Simulation summary

Bi (#129), at 2 GPa by optB88-vdW => calculated energy gap 0.00 eV [expt.: Bi (phase not stated): band gap 0.8 eV (monolayer, planar honeycomb bonded to SiC(0001), topologically nontrivial gap)]
zinc-blende InSb (F-43m), -1.2% uniaxial strain along [111] by PBE => length of lattice vector a 6.622 Å, density ρ 5.413 g/cc, nearest-neighbor distance averaged over all atoms 2.858 Å, shortest Sb–neighbor distance in the first coordination shell 2.858 Å, largest Sb–ligand distance in the first coordination shell 2.871 Å, average Poisson strain 0.278 % [expt.: unstrained InSb (F-43m): a = 6.48 Å (300 K); unstrained InSb (cubic, F-43m): density 5.78 g/cm³]
Pb2STe (R-3m) by PBEsol => cell volume per atom 29.3 Å³ per atom
Co9Ni2Pt (#123), +4.5% biaxial strain in the (001) plane, other dimensions held by EAM (force field) => elastic strain energy 48.28 meV/atom, average of the two in-plane principal stresses (tension taken as positive) 13.66 GPa
CHf4N4V (#160) by PBE (remark: doubtful) => near-Fermi-level density of states (DOS, window half-width ≈ 0.2 eV) 0.429 states/eV per atom, spin polarization ratio near the Fermi energy 8.95 %, largest local magnetic moment (spin contribution) 0.189 μ_B
NbS2Se2Sn (#156) by LDA (remark: doubtful: it includes the strain energy of another functional's geometry) => formation energy per atom -0.57 eV/atom
ordered Cd0.875Hg0.125Se (#156) by PET-OMat-S (machine-learned potential) => formation energy per atom -0.57 eV/atom
CoNi2Pd (#187) by PET-OMat-S (machine-learned potential) => compression modulus 189 GPa